cubic SrSe(100) deposited on cubic La2O3(110)
functional: r2SCAN+rVV10
work of interfacial separation: 0.666 J/m²
shortest interfacial contact distance: 2.40 Å
interface dipole: 1.31 eV

cubic MgAl2O4(110) deposited on cubic CdTe(110)
functional: r2SCAN+rVV10
work of interfacial separation: 0.482 J/m²
shortest interfacial contact distance: 2.20 Å
interface dipole: -0.127 eV

3C-Ag(111) deposited on Mn5Si3-type Ti5Si3(10-10), fit 2
functional: r2SCAN+rVV10
work of interfacial separation: 2.86 J/m²
shortest interfacial contact distance: 2.59 Å
contact potential difference: 0.691 eV

cubic Xe(111) deposited on rhombohedral Al2O3(0001)
functional: r2SCAN+rVV10
work of interfacial separation: 0.258 J/m²
shortest interfacial contact distance: 3.13 Å
interface dipole: -0.443 eV

face-centered cubic Au(111) deposited on tetragonal NbP(101)
functional: r2SCAN+rVV10
work of interfacial separation: 2.47 J/m²
shortest interfacial contact distance: 2.35 Å
contact potential difference: 0.784 eV

cubic CdSe(110) deposited on cubic Rb2O(110), fit 2
functional: r2SCAN+rVV10
work of interfacial separation: 0.785 J/m²
shortest interfacial contact distance: 2.08 Å
interface dipole: 2.35 eV

hexagonal GaS(0001) deposited on cubic Li2S(111)
functional: r2SCAN+rVV10
work of interfacial separation: 0.234 J/m²
shortest interfacial contact distance: 2.82 Å
interface dipole: 0.0367 eV

cubic LiBr(110) deposited on cubic BaSnO3(100), fit 2
functional: r2SCAN+rVV10
work of interfacial separation: 0.795 J/m²
shortest interfacial contact distance: 1.98 Å
interface dipole: 1.04 eV